{"compound": "cubic ZrTa2", "space_group": "Fd-3m", "system": "neutral V(Zr) defect, 24-atom cell, Ta-rich", "method": "GGA-PBEsol", "defect formation energy [eV]": 4.7}
{"compound": "rhombohedral Zr4C2NO", "space_group": "R-3m", "system": "neutral V(N) defect, 32-atom cell, from the pure elements", "method": "DFT-LDA", "remark": "doubtful: it includes the strain energy of another functional's geometry", "defect formation energy [eV]": 3.6}